DFT results

| Formula | Space group | System | Functional | Remark | Result |
|---|---|---|---|---|---|
| clean Ru(0001) surface | - | reaction Hf(NMe2)4 → Hf(NMe2)3* + NMe2* (Hf(NMe2)4 = tetrakis(dimethylamido)hafnium) at a full inhibitor layer of butanal (bound by butanal → C4H7O* + ½ H2; 3.8 per nm²), supercell area 1.57 nm², p_gas = 10 Pa | transition-state theory on rev-vdW-DF2//r²SCAN+rVV10 | not checked against measurements; the inhibitors move aside, over an unknown barrier; the product can fall back, so it assumes a further step that takes 1 s; with estimated vibrations | log₁₀ of the net reaction rate per surface site (s⁻¹) at 150 °C, side reactions ignored -34.0; log₁₀ of the net reaction rate per surface site (s⁻¹) at 250 °C, side reactions ignored -31.3; log₁₀ of the net reaction rate per surface site (s⁻¹) at 350 °C, side reactions ignored -29.5 |
| dried amorphous SiO2, with strained, exposed Si and 1.4 free OH per nm² | - | reaction AsH3 → AsH2* + H* (with the H going to the surface's O, opening one of the surface's Si-O bonds), 1.45 nm² cell, gas at 10 Pa | transition-state theory on HSE06-D3(BJ)//r²SCAN+rVV10 | r2SCAN+rVV10 missed its lab check on sticking probabilities; one patch of a glass that a learned potential made; the slab has a lower form | log₁₀ of the net reaction rate per surface site (s⁻¹) at 150 °C, side reactions ignored -6.2; log₁₀ of the net reaction rate per surface site (s⁻¹) at 250 °C, side reactions ignored -4.8; log₁₀ of the net reaction rate per surface site (s⁻¹) at 350 °C, side reactions ignored -3.7; log₁₀ of the net reaction rate per surface site (s⁻¹) at 450 °C, side reactions ignored -3.1 |
| bare Mo(110) | - | reaction MoO2Cl2 → MoO2Cl* + Cl* at a full inhibitor layer of trichloro(propyl)silane (bound by Si(nPr)Cl3 → SiC3H7* + 3 Cl*; 2.0 per nm²), less one molecule per cell,, 1.54 nm² cell | rev-vdW-DF2//r²SCAN+rVV10 | not checked against measurements; the inhibitors move aside, over an unknown barrier; the reference layer relaxed to a lower form | ΔE_rxn (separated reactants → adsorbed products) -3.96 eV |
| the gas-phase dissociation GeMe3I → GeMe2I + CH3 | - | - | ωB97M-V//ωB97X-D3(BJ) | not checked against measurements | 0 K bond dissociation energy 3.34 eV |
| Al substituting for Cu in amorphous Cu50Zr50 | - | average over sites | DFT (r2SCAN) | not checked against measurements; a learned potential made the glass; some hops end in hardly any well; only 2 sites gave a value; sites were chosen for an easy hop of the host's atom | jump barrier into an adjacent copper vacancy 1.50 eV |
| gas-phase dissociative electron attachment e⁻ + ZrMeF3 → ZrMeF2 + F⁻ | - | - | r²SCAN-D4//ωB97X-D3(BJ) | not checked against measurements | thermodynamic energy threshold E_thr at 0 K 3.55 eV |
| single Rh adatom at an A-type step on Rh(111) with Zn in every other edge site | - | - | transition-state theory on r²SCAN+rVV10 with PBEsol's prefactor | this method missed its lab check on barriers; the slab's magnetism may be an artefact; the added element's arrangement is assumed | edge-diffusion jump rate per path along the base of the step at 25 °C 0.13 s⁻¹; edge-diffusion jump rate per path along the base of the step at 100 °C 71 s⁻¹; edge-diffusion jump rate per path along the base of the step at 250 °C 92000 s⁻¹; edge-diffusion jump rate per path along the base of the step at 400 °C 4.9e+06 s⁻¹ |
| elementary step NH3* + F* → NH2* + HF* on Co/Si-terminated CoSi(100) | - | - | harmonic transition-state theory on RPBE//rev-vdW-DF2 | - | log10(k_f/s⁻¹) at 200 °C, per site at unit coverages -0.9; log10(k_f/s⁻¹) at 300 °C, per site at unit coverages 1.5; log10(k_f/s⁻¹) at 400 °C, per site at unit coverages 3.2; 300 °C reverse rate constant per site at unit coverages, log10(k/s⁻¹) 10.2 |
| ZrO2 in the polar orthorhombic phase (space group Pca2_1, No. 29) with uncompensated V_O on 1.56% of O sites | - | relaxed lattice, Zr32O63 simulation cell | DFT (r2SCAN) | not checked against measurements | a lattice parameter 5.284 Å; lattice constant b 5.073 Å; unit-cell edge c 5.089 Å |
| fcc Au | - | substitutional Re | DFT (PBEsol) | - | solute local moment 0.9 Bohr magnetons; ΔM_tot (defective minus pristine cell) 1.4 Bohr magnetons |
| gaseous ZnCl(NEtMe)⁻ | - | doublet, anion of: chloro(ethylmethylamido)zinc | ωB97X-D3(BJ) | - | r(Zn-Cl) 2.304 Å; r(Zn-N) 1.918 Å; Cl–Zn–N angle 113 deg |
| YSi | Cmcm, No. 63 | V_Y–V_Si complex | PBEsol + transition-state theory with r²SCAN vibrations | the same calculation in r2SCAN missed its lab check on diffusion in compounds; a lower path may exist | lg D of the migrating defect in the [010] direction (b axis), D in cm² s⁻¹, 300 °C -16.1 |
| α-Al2O3 | - | Fe substitutional on Al, net charge: +2, number of unpaired electrons: 3 | hybrid DFT (HSE06) | - | shortest Fe–O distance around Fe (×3) 1.81 Å; stretching force constant between iron and each of its 3 nearest oxygen atoms 10.6 eV/Å²; distance from Fe to each of its 4th through 6th closest O neighbors 1.91 Å; k_stretch(Fe–O) for the 4th–6th nearest O 5.8 eV/Å² |
| hydroxyl-terminated bixbyite In2O3(111) with 3.4 bridging OH groups per square nanometer | - | band of the bend of OH bonded to three In (the higher in wavenumber of 2 such; 3 modes per cell), A_cell = 1.8 nm² | DFT (PBEsol) | not checked against measurements | I_IR per cell (E ⊥ surface) 0.6 km/mol |
| F on O's site in amorphous InGaZnO4 (cooled at 3 K/ps) | - | at an O site originally bonded to Ga at 1.89 Å, Ga at 1.89 Å, Ga at 1.92 Å | hybrid DFT (HSE06) | a learned potential made the glass; not checked against measurements; one site in one model; includes a lasting rearrangement of the glass | E_c − ε(1+/1−) -0.65 eV |
| lone Mn ad-atom on W(110) | - | - | RPBE | the same calculation in r2SCAN+rVV10 missed its lab check on metal adatoms | ΔE_ads from the free atom (negative = exothermic) -3.106 eV |
| scandium-doped ZrO2, monoclinic P21/c polymorph, 6.25% cation-site substitution, 1.56% of O sites vacant as compensation | - | lattice-matched to the polar phase's (001) plane under -1% biaxial strain, own minimum-energy orientation, cation disorder from a single Zr30Sc2O63 SQS | DFT (PBEsol) | not checked against measurements | mean strain-clamped static permittivity, electronic plus ionic 19.6; static ε^S_33 in the film frame, long axis along the normal and twofold axis in the plane 16.7; mean optical dielectric constant 5.27; smallest principal component of the clamped static dielectric tensor 16.5; intermediate principal low-frequency dielectric constant at constant strain, ionic plus electronic 20.8; maximum principal value of the clamped static dielectric tensor (constant strain) 21.5 |
| gaseous InH2(NMe2) | - | name: (dimethylamido)dihydridoindium | ωB97M-V//ωB97X-D3(BJ) | - | proportion of In 5p character in the extra electron's orbital in the optimised anion structure 60 %; proportion of In 5s character in the extra electron's orbital in the optimised anion structure 16 %; proportion of H 1s character in the extra electron's orbital in the optimised anion structure 10 %; proportion of N 2p character in the extra electron's orbital in the optimised anion structure 9 %; fraction of the excess-electron orbital not spanned by the occupied free-atom shells at the anion equilibrium geometry 5 %; RMS radius of the excess-electron orbital in the relaxed anion 2.3 Å |
| a single Al adatom at a B step (with a triangular microfacet), with Si in every second site of its edge, of Al(111) | - | - | transition-state theory on r²SCAN+rVV10 | this method missed its lab check on barriers; the added element's arrangement is assumed; the prefactor is assumed, and may be tenfold off | step-edge exchange rate per path for adatom descent at 25 °C 1.4e+11 s⁻¹ |
| *MoO2Cl2 → *MoO2Cl + *Cl on t-MoSi2(112) (tetragonal phase, Si-terminated) | - | - | r²SCAN+rVV10//rev-vdW-DF2 | the same calculation in rev-vdW-DF2 missed its lab check; the top lies below the separated reactants or products | barrier height from the adsorbed reactant to the transition state -0.02 eV; saddle-point energy with respect to the gaseous reactant -3.27 eV |
| bixbyite Y2O3 | - | O-site vacancy, M_tot = 1 μ_B at q = +1, M_tot = 0 μ_B at q = 0 | DD-r²SCAN + one-dimensional multiphonon theory with HSE06 coupling | other routes probably dominate; such values missed their lab check badly, and real capture can be far faster | electron capture cross section by direct multiphonon emission at 300 K for the defect in charge state +1 1.1e-16 cm² |
| V_O near the m-ZrO2(001)/a-SiO2 interface | - | 2-coordinated site (all Si) in amorphous SiO2, 4.9 Å away from interface 1 | TASK | one site in one model; the same calculation in HSE06 missed its lab check | E(+2/0) − E_v, m-ZrO2 1.09 eV |
| amorphous InGaZnO_x (In/Ga/Zn molar ratio 4/2/3) | - | O atom (neighbours Ga at 1.98 Å (which has 6 O), In at 2.06 Å (5 O), In at 2.09 Å (5 O); 3.71 Å from the defect) at an O vacancy holding one H (charge +1; as H on metal; the missing O was bonded to 1 In, 1 Ga and 2 Zn; nearest metals Zn at 1.9 Å, Zn at 2.0 Å, Ga at 2.9 Å, Ga at 3.0 Å and In at 3.7 Å) | r²SCAN ΔSCF | not checked against measurements; a learned potential made the glass; includes a lasting rearrangement of the glass; without the cell's charged background, about 0.2 eV higher per unit of positive charge | XPS chemical shift ΔE_b of the O 1s level relative to its mean in the defect-free film -0.28 eV |
| Cd | P63/mmc, No. 194 | slip by 1/3[-12-10] on the (10-10) plane | RPBE on r²SCAN geometries | not checked against measurements | unstable stacking energy, atoms relaxed only perpendicular to the fault plane 193 mJ/m² |